DFT results

When neutral interstitial N (N_{i}) in monoclinic Ga3NAsSb (Cm, monoclinic) (36-atom cell) is calculated with PBEsol, the DOS near EF (about ±0.4 eV) is 0.142 states/eV per atom. We ran r2SCAN on a S-for-N substitution (SN) in hexagonal TiMoCN (P6_3mc, hexagonal) (1 in 8) and found that its DOS near EF (about ±0.4 eV) is 0.362 states/eV per atom, its spin polarization P close to the Fermi level is 5.23 %, its net magnetic moment of the simulation cell (spin only) is 8.442 μB and its maximum local spin moment is 0.555 μB. We ran r2SCAN+D3(BJ)+SOC on a B-for-C substitution (BC) (site 2 of 2) in monoclinic Hf8C3N2 (C2/m, monoclinic) (1 in 6) and found that its DOS near EF (about ±0.4 eV) is 0.376 states/eV per atom. We ran PBEsol on a neutral H interstitial in YAuSi (Pnma) (24-atom cell) and found that its DOS near EF (about ±0.4 eV) is 0.410 states/eV per atom. When a Ta-for-Nb substitution (TaNb) (site 1 of 2) in monoclinic NbWS4 (Cm, monoclinic) (1 in 6) is calculated with r2SCAN+D3(BJ), the DOS near EF (about ±0.4 eV) is 0.348 states/eV per atom. When a neutral vanadium vacancy (Vac_{V}) (site 1 of 3) in orthorhombic V3RuRh4 (Amm2, orthorhombic) (32-atom cell) is calculated with r2SCAN, the DOS near EF (about ±0.4 eV) is 0.830 states/eV per atom, the spin polarization P close to the Fermi level is 11.92 %, the net magnetic moment of the simulation cell (spin only) is 8.738 μB and the maximum local spin moment is 1.320 μB. We ran r2SCAN on orthorhombic Au5Ag6Ga (Immm, orthorhombic) and found that its DOS near EF (about ±0.4 eV) is 0.260 states/eV per atom. When monoclinic Ti2V3Mo2 (C2/m, monoclinic) is calculated with HSE06, the DOS near EF (about ±0.4 eV) is 0.956 states/eV per atom. When Ti2MoCu (Fm-3m) is calculated with r2SCAN+D3(BJ), the DOS near EF (about ±0.4 eV) is 0.761 states/eV per atom. When an In-for-Ga substitution (InGa) in tetragonal Mg5GaSn (P4/mmm, tetragonal) (1 in 8) is calculated with PBEsol (remark: doubtful), the DOS near EF (about ±0.4 eV) is 0.291 states/eV per atom. We ran HSE06 on a neutral C vacancy (Vac_{C}) in trigonal Nb2V2CN3 (P3m1, trigonal) (32-atom cell) and found that its DOS near EF (about ±0.4 eV) is 0.289 states/eV per atom. When a neutral C vacancy (VC) (next to 3 Mo and 3 Zr) in monoclinic Zr2Ta2MoC5 (C2/m, monoclinic) (30-atom cell) is calculated with HSE03, the DOS near EF (about ±0.4 eV) is 0.295 states/eV per atom.